Simulation summary

With r²SCAN, we obtain for Al3Au2PdZr3 in P-62m, #189 a mean Bader charge (Zr) of 1.67 e, a mean Bader charge (Pd) of -3.13 e, a mean Bader charge (Au) of -2.93 e and a mean Bader charge (Al) of 1.33 e.

With r²SCAN, we obtain for Al2C2NbTi3 in P3m1, #156 a nearest neighbours (Ti–C) of 2.10 Å, a nearest neighbours (Nb–C) of 2.19 Å and a nearest neighbours (Ti–Al) of 2.87 Å.

Calculations on CrSiTe3 in R-3 with r2SCAN+rVV10 yield a hole mass (in the ab plane) of 0.40 m_e and a hole mass (along c) of 12 m_e.

Calculations on FrK4I5 in Immm with r2SCAN+rVV10 yield an electron effective mass of 0.35 electron masses.